CoMn3 (space group P4/nmm)
functional: DFT-PBEsol
remark: doubtful
magnetic moment per atom: 0.02 Bohr magnetons per atom

Fe1 Ni4 Pt3 (space group No. 25)
functional: AM05
magnetic moment per atom: 0.81 Bohr magnetons per atom

Ba2 Mn1 O8 P2 (space group No. 12), biaxially strained by +0.8% in the (001) plane
functional: GAM
magnetic moment per atom: 0.38 Bohr magnetons per atom

murdochite-type Mg<sub>6</sub>MnO<sub>8</sub>
functional: DFT-HSE06
magnetic moment per atom: 0.20 Bohr magnetons per atom

Fe1 Li1 O6 Sn2 (space group No. 146), uud spin arrangement
functional: DFT-HSE06
magnetic moment per atom: 0.17 Bohr magnetons per atom

Fe2Ni9Ge (space group P4/mmm)
functional: DFT-PBEsol
magnetic moment per atom: 0.84 Bohr magnetons per atom

Co3 Fe5 (space group No. 139)
functional: BLYP
magnetic moment per atom: 2.27 Bohr magnetons per atom

Np1 S1 (space group No. 225), biaxially strained by +0.8% in the (001) plane
functional: DFT (LDA)
magnetic moment per atom: 1.85 Bohr magnetons per atom

Fe1 Pd4 Si2 (space group No. 166), same cell size and shape as FeRh<sub>4</sub>Si<sub>2</sub>
functional: DFT-PBEsol
magnetic moment per atom: 0.37 Bohr magnetons per atom

CaNi5 (space group P6/mmm), on the lattice of GdNi5
functional: DFT-r2SCAN
magnetic moment per atom: 0.42 Bohr magnetons per atom

Sr3MnFeO7 (space group Cmcm)
functional: r2SCAN+rVV10
remark: not the ground state
magnetic moment per atom: 0.58 Bohr magnetons per atom

Co1 Fe4 In2 (space group No. 166), uniaxial [0001] strain of -1.5%
functional: DFT-r2SCAN
magnetic moment per atom: 1.63 Bohr magnetons per atom

Co2 Sn3 (space group No. 116)
functional: DFT-r2SCAN
remark: doubtful
magnetic moment per atom: 0.36 Bohr magnetons per atom

IrNi5 (space group P-62m), at 16 GPa
functional: rVV10+SOC
magnetic moment per atom: 0.50 Bohr magnetons per atom

Np2Rh2Al (space group P4/mbm)
functional: optPBE-vdW
magnetic moment per atom: 1.38 Bohr magnetons per atom

Fe1 Ir4 Ni2 Pd1 (space group No. 6)
functional: DFT (LDA)
magnetic moment per atom: 0.41 Bohr magnetons per atom